First-principles data

1. α-cristobalite SiO2(101) with 4.9 single silanols per nm², C atom (in C12H31AlN3; bonded to 3 H and C; 1.8 Å above the adsorbate-free surface's top heavy atom; one of 3 alike) of reacted Al(NEt2)3 (turned into C12H31AlN3 (with H from the slab, on O)), coverage 0.61 per nm²: PBEsol ΔSCF on r2SCAN+rVV10 geometries (remark: not checked against measurements; other products may be lower) core-level C 1s binding-energy shift (relative to C bonded to 3 H and C in gaseous Al(NEt2)3) 0.40 eV